Computed values

PBE gives HfSi2O6 [C222] a mean electron effective mass of 0.59 electron masses.
PBEsol gives MgZnO2 [P3m1] (-1.5% uniaxial strain along [0001]) a volume of 11.8 Å³ per atom.
PBE predicts that GaSb2 [Pa-3] (remark: doubtful) has a density of states within about 0.4 eV of the Fermi level of 0.608 states/eV per atom.
PET-OMat-S (machine-learned potential) gives ordered Zr0.5Hf0.5Si0.5Ge0.5 [Pmmm] a volume of 18.6 Å³ per atom.